DFT results

When CoCuInSb in P2/m (-0.8% uniaxial strain along [010]) is calculated with r2SCAN meta-GGA, the d_max from Cu to its first coordination shell is 2.702 Å and the mean transverse strain ε_trans is 0.245 %.
When InCuO in P21/m (at 4.5 GPa) is calculated with r2SCAN meta-GGA, the d_max from Cu to its first coordination shell is 1.879 Å and the volume change is -8.062 %.
We ran r2SCAN meta-GGA on the barium strontium copper oxide Ba3SrCu4O8 in Cm, No. 8 (+2% equibiaxial strain in (010)) and found that its d_max from Cu to its first coordination shell is 2.001 Å and its ε_⊥ (normal to the (010) plane) is -1.274 %.
When intermetallic ReAu3Cu in C2/c, No. 15 (-2% equibiaxial strain in (100)) is calculated with DFT (PBEsol), the d_max from Cu to its first coordination shell is 3.051 Å and the ε_⊥ (normal to the (100) plane) is 2.180 %.
We ran r2SCAN meta-GGA on intermetallic Zr3Ir2Cu in Cmmm, No. 65 (-1.5% strain applied along the [001] axis) and found that its d_max from Cu to its first coordination shell is 2.833 Å and its mean transverse strain ε_trans is 0.594 %.
We ran r2SCAN meta-GGA on intermetallic Ru2AgCu3 in Amm2, No. 38 (-1.5% strain applied along the [001] axis) and found that its d_max from Cu to its first coordination shell is 2.828 Å and its mean transverse strain ε_trans is 0.492 %.
When CaCu4SbAs in Cmmm, No. 65 is calculated with r2SCAN meta-GGA, the d_max from Cu to its first coordination shell is 2.911 Å.
We ran DFT (PBEsol) on Cu2Sn2Te3 in P21/c (at 4 GPa) and found that its d_max from Cu to its first coordination shell is 2.847 Å and its volume change is -7.728 %.
We ran HSE06 hybrid DFT on Cu2ZnGeS2Te2 in C2, No. 5 (-1.2% equibiaxial strain in (001)) and found that its d_max from Cu to its first coordination shell is 2.300 Å and its ε_⊥ (normal to the (001) plane) is 1.147 %.
When the copper mercury aluminum selenide CuHg2AlSe4 in Cm, No. 8 (+2% strain applied along the [001] axis) is calculated with r2SCAN meta-GGA (remark: doubtful), the d_max from Cu to its first coordination shell is 2.898 Å.
When the copper vanadium oxide CuV3O8 in C2/m, No. 12 (-0.5% equibiaxial strain in (010)) is calculated with r2SCAN meta-GGA, the d_max from Cu to its first coordination shell is 1.877 Å and the ε_⊥ (normal to the (010) plane) is 0.531 %.
When TaWMo4CuIr in Pmm2, No. 25 is calculated with r2SCAN meta-GGA, the d_max from Cu to its first coordination shell is 2.802 Å.
When the sodium copper selenide NaCuSe in Cmme, No. 67 (+1% equibiaxial strain in (001)) is calculated with DFT (PBEsol), the d_max from Cu to its first coordination shell is 2.252 Å and the ε_⊥ (normal to the (001) plane) is -2.147 %.
When CuBS2 in P21, No. 4 (-0.75% strain applied along the [001] axis) is calculated with HSE06 hybrid DFT, the d_max from Cu to its first coordination shell is 2.752 Å and the mean transverse strain ε_trans is 0.091 %.
We ran r2SCAN meta-GGA on intermetallic ZrCuAl in Imma, No. 74 (+3% strain applied along the [010] axis) and found that its d_max from Cu to its first coordination shell is 2.584 Å and its mean transverse strain ε_trans is -0.590 %.
We ran r2SCAN meta-GGA on Cu2HgSnSe2S2 in Fmm2, No. 42 (-1.6% equibiaxial strain in (001)) and found that its d_max from Cu to its first coordination shell is 2.426 Å and its ε_⊥ (normal to the (001) plane) is 2.121 %.
We ran r2SCAN meta-GGA on orthorhombic SrCuO2 and found that its d_max from Cu to its first coordination shell is 1.968 Å.
When CuAlSSe in I212121, No. 24 (+2% equibiaxial strain in (010)) is calculated with HSE06 hybrid DFT, the d_max from Cu to its first coordination shell is 2.468 Å.
We ran DFT (PBEsol) on intermetallic Mn3CuAl4 in Pmmm, No. 47 (+1.2% equibiaxial strain in (001)) and found that its d_max from Cu to its first coordination shell is 2.967 Å and its ε_⊥ (normal to the (001) plane) is -0.669 %.
When CuMoO4-III in P-1, No. 2 (-1% equibiaxial strain in (001)) is calculated with r2SCAN meta-GGA, the d_max from Cu to its first coordination shell is 1.992 Å and the ε_⊥ (normal to the (001) plane) is 1.018 %.
We ran r2SCAN meta-GGA on the barium copper oxide Ba2CuO3 in Immm, No. 71 (-2.4% equibiaxial strain in (001)) and found that its d_max from Cu to its first coordination shell is 2.009 Å and its ε_⊥ (normal to the (001) plane) is 1.980 %.
We ran r2SCAN meta-GGA on the strontium copper indium sulfide SrCuInS3 in Cmcm, No. 63 (-1% strain applied along the [001] axis) and found that its d_max from Cu to its first coordination shell is 2.374 Å and its mean transverse strain ε_trans is 0.261 %.
We ran DFT (PBEsol) on the copper silver vanadium oxide CuAg3V4O12 in Immm, No. 71 (-3% equibiaxial strain in (001)) and found that its d_max from Cu to its first coordination shell is 1.961 Å and its ε_⊥ (normal to the (001) plane) is 3.196 %.
We ran r2SCAN meta-GGA on Ag2AuCu5 in Amm2 (at 10 GPa) and found that its d_max from Cu to its first coordination shell is 2.706 Å and its volume change is -5.786 %.
We ran r2SCAN meta-GGA on the scandium copper silver oxide Sc2CuAgO4 in C2/m, No. 12 (at p = 4.5 GPa) and found that its d_max from Cu to its first coordination shell is 1.848 Å and its volume change is -3.083 %.
When intermetallic Ru3CoCu6Al2 in Cm, No. 8 (+3% strain applied along the [010] axis) is calculated with DFT (PBEsol), the d_max from Cu to its first coordination shell is 3.024 Å and the mean transverse strain ε_trans is -1.227 %.
When Rh2NiCuAl4 in Amm2 (at 5 GPa) is calculated with r2SCAN meta-GGA, the d_max from Cu to its first coordination shell is 3.165 Å and the volume change is -2.555 %.
We ran r2SCAN meta-GGA on the copper manganese oxide CuMnO2 in P-1, No. 2 (-0.5% strain applied along the [100] axis) and found that its d_max from Cu to its first coordination shell is 1.832 Å and its mean transverse strain ε_trans is 0.137 %.
We ran DFT (PBEsol) on SrCu2O3 in Pmmn (-1% uniaxial strain along [001]) and found that its d_max from Cu to its first coordination shell is 1.963 Å and its mean transverse strain ε_trans is 0.084 %.
When the barium copper selenide BaCu4Se3 in Cmcm, No. 63 (+1.5% equibiaxial strain in (100)) is calculated with r2SCAN meta-GGA, the d_max from Cu to its first coordination shell is 2.974 Å and the ε_⊥ (normal to the (100) plane) is -1.029 %.
When intermetallic Pt8Cu3AgGa4 in Immm, No. 71 is calculated with r2SCAN meta-GGA, the d_max from Cu to its first coordination shell is 2.961 Å.
We ran r2SCAN meta-GGA on intermetallic AgCu in P21/m, No. 11 (-1.5% strain applied along the [001] axis) and found that its d_max from Cu to its first coordination shell is 2.953 Å and its mean transverse strain ε_trans is 0.605 %.